Calculations on V at the Σ5 (210)[001] symmetric tilt grain boundary in fcc Cu (substituting for Cu 1.1 Å from the boundary plane, one solute atom per 0.86 nm²) with r2SCAN meta-GGA (remark: this method missed its lab check) yield a segregation energy from a substitutional site in bulk Cu (negative if bound) of 0.16 eV.